## ClO<sub>8</sub>PPr<sub>4</sub> (Pmn2<sub>1</sub>)
r²SCAN results
stiffness matrix element C<sub>11</sub>: 144 GPa
stiffness matrix element C<sub>12</sub>: 76.7 GPa
stiffness matrix element C<sub>13</sub>: 80.4 GPa
stiffness matrix element C<sub>22</sub>: 116 GPa
stiffness matrix element C<sub>23</sub>: 62.0 GPa
stiffness matrix element C<sub>33</sub>: 187 GPa

## C<sub>2</sub>H<sub>9</sub>Ag<sub>2</sub>N<sub>2</sub>S<sub>3</sub>Sb (Pc)
r²SCAN+rVV10 and r²SCAN results
stiffness matrix element C<sub>46</sub>: -2.9 GPa

## SSi (Cmc2<sub>1</sub>)
r²SCAN+rVV10 and r²SCAN results
stiffness matrix element C<sub>11</sub>: 181 GPa
stiffness matrix element C<sub>12</sub>: 15.5 GPa
stiffness matrix element C<sub>13</sub>: 2.9 GPa
stiffness matrix element C<sub>22</sub>: 26.4 GPa
stiffness matrix element C<sub>23</sub>: 7.2 GPa
stiffness matrix element C<sub>33</sub>: 101 GPa

## gamma-BaAlF5 (P21)
r²SCAN results
stiffness matrix element C<sub>11</sub>: 122 GPa
stiffness matrix element C<sub>12</sub>: 48.6 GPa
stiffness matrix element C<sub>13</sub>: 49.9 GPa
stiffness matrix element C<sub>22</sub>: 63.7 GPa
stiffness matrix element C<sub>23</sub>: 41.2 GPa
stiffness matrix element C<sub>33</sub>: 112 GPa

## ordered Bi<sub>2</sub>Te<sub>1.5</sub>Se<sub>1.5</sub> (Cm)
r²SCAN+rVV10 and r²SCAN results
stiffness matrix element C<sub>11</sub>: 32.5 GPa
stiffness matrix element C<sub>12</sub>: 15.8 GPa
stiffness matrix element C<sub>13</sub>: 19.9 GPa
stiffness matrix element C<sub>22</sub>: 77.8 GPa
stiffness matrix element C<sub>23</sub>: 22.6 GPa
stiffness matrix element C<sub>33</sub>: 72.0 GPa

## MnO<sub>9</sub>S<sub>3</sub> (Cc)
r²SCAN+U and HSE06 results
stiffness matrix element C<sub>46</sub>: -3.6 GPa

## O<sub>4</sub>Pr<sub>4</sub>Se<sub>3</sub> (Amm2)
r²SCAN results
stiffness matrix element C<sub>11</sub>: 160 GPa
stiffness matrix element C<sub>12</sub>: 48.8 GPa
stiffness matrix element C<sub>13</sub>: 48.8 GPa
stiffness matrix element C<sub>22</sub>: 179 GPa
stiffness matrix element C<sub>23</sub>: 60.3 GPa
stiffness matrix element C<sub>33</sub>: 125 GPa

## AgO<sub>13</sub>P<sub>4</sub>Ta (P2<sub>1</sub>2<sub>1</sub>2<sub>1</sub>)
r²SCAN results
stiffness matrix element C<sub>44</sub>: 13.9 GPa
stiffness matrix element C<sub>55</sub>: 37.6 GPa
stiffness matrix element C<sub>66</sub>: 38.6 GPa